Calculated properties

HSE06 on r2SCAN+rVV10 geometries run on wurtzite AlN alloyed with Y at 16.7% of cation sites, where Y-containing and Y-free basal cation planes alternate, zero stress, Al₄₀Y₈N₄₈ supercell, homogeneous polarization switching via the layered hexagonal phase finished: theoretical band gap (at the transition state) = 3.24 eV
LDA run on bilayer of HfSSe (Se-Hf-S from the bottom) on HfSSe (S-Hf-Se from the bottom) in AbC AcB stacking, anion positions in capital letters, lowest atomic plane first (remark: not checked against measurements) finished: theoretical band gap = 0.39 eV
PBEsol run on rocksalt-structured GaN with 16.7% of its cation sites taken by Mg and 8.33% by Ta, zero stress, one Ga₃₆Mg₈Ta₄N₄₈ special quasirandom structure (SQS) (remark: the same calculation in HSE06 missed its lab check) finished: theoretical band gap (counting any defect levels) = 1.60 eV
HSE06 on r2SCAN+rVV10 geometries run on HfO₂:Pr (Pca2₁, 12.5% cation-site substitution, 3.12% of O sites vacant for charge balance), stress-free, single Hf₂₈Pr₄O₆₂ special quasirandom structure, collective polarization reversal through the Pbcm intermediate with oxygen crossing the cation planes (remark: the polar phase is strongly distorted; includes an atom's hop to another site; 4f levels left out) finished: theoretical band gap (at the transition state) = 4.66 eV